formula	space group	theory	largest lasting magnetic moment of any d shell in the paramagnetic regime [μB]	largest instantaneous d-shell magnetic moment [μB]	m*/m_band
AgCo2Ru	P3m1, trigonal	PBEsol+DMFT	1.105	1.730	2.465
Hf2VC2	R-3m	PBEsol+DMFT	0.102	1.759	1.060
RuB	P63/mmc	PBEsol+DMFT	0.000	1.505	1.143
TaMn	Pm-3m	PBEsol+DMFT	0.061	1.752	1.167